Simulation summary

We ran HISS on a Ge vacancy near the SiO2/strained Si0.5Ge0.5(001) interface (in-plane lattice parameter of Si) (Si0.5Ge0.5 side of interface 2, d = 9.1 Å, NN = 2 Ge + 2 Si) (remark: one site in one model; a nearby site is lower; a lower state of another sort isn't counted; not converged with the cell's size; the same calculation in HSE06 missed its lab check) and found that its (-1/-2) charge transition level above the VBM of Si0.5Ge0.5 is 0.81 eV.